tetragonal (P42/nmc) phase of Hf0.5Zr0.5O2 doped with Cr on 6.25% of cation sites, with 1.56% of the O sites vacant for charge compensation, fully relaxed, single Hf15Zr15Cr2O63 SQS; r²SCAN+rVV10 (remark: the tetragonal cell is distorted, and is tetragonal only on average); effective coordination number of Cr: 5.4; average bond length of Cr: 1.982 angstrom; effective coordination number of Hf: 6.5; average bond length of Hf: 2.124 angstrom; effective coordination number of Zr: 6.7; average bond length of Zr: 2.149 angstrom